According to rev-vdW-DF2, Hf2SnS5Se (#156) ((0001) plane strained biaxially by +1.5%) has an electron effective mass of 0.55 electron masses.
According to r²SCAN+rVV10, Cs2Na2NiPdSe4 (#25) has an electron effective mass of 0.61 electron masses.
According to r²SCAN, SbGaCl6 (R-3) has an electron effective mass of 0.85 electron masses.
At the TASK level, N (#194) ((0001) plane strained biaxially by +2%) (remark: doubtful: the differences between the cells may be largely numerical noise or rounding) shows an electron effective mass of 2.48 electron masses.
According to mBJ, SrCaSn2O6 (#123) has an electron effective mass of 0.27 electron masses.
At the r²SCAN level, LiIn2Te3I (#8) shows an electron effective mass of 0.26 electron masses.
According to HISS, LiAgAl2Se4 (#82) has an electron effective mass of 0.22 electron masses.
At the rVV10 level, C2I4O2Pt2 (C2/c) (at 2 GPa) (remark: doubtful) shows an electron effective mass of 1.37 electron masses.
At the GGA-PBEsol level, PbIn2Te4 (#97) shows an electron effective mass of 0.13 electron masses.
At the GGA-PBEsol level, GaB4As3PSb (#1) (+2% biaxial (100) strain at constant perpendicular cell length) shows an electron effective mass of 0.30 electron masses.
According to SCAN+rVV10, GaSCl (#38) ((001) plane strained biaxially by +0.75%) has an electron effective mass of 0.31 electron masses.
At the r²SCAN level, Sr2OPo (#129) shows an electron effective mass of 0.34 electron masses.
At the OFR2 level, C3H3BrO2 (Cmc21) (remark: doubtful) shows an electron effective mass of 4.99 electron masses.
According to r²SCAN, Fr2PdH4 (I4/mmm) has an electron effective mass of 0.53 electron masses.
According to r²SCAN+D3(BJ), C6H4Br2O2Se (#7) (remark: doubtful) has an electron effective mass of 1.02 electron masses.
According to EV93, CsIF (#139) has an electron effective mass of 1.28 electron masses.